tetragonal LiAg2AsSe4 in #82 was studied in hybrid DFT (HSE06), where its calculated band gap equals 1.44 eV.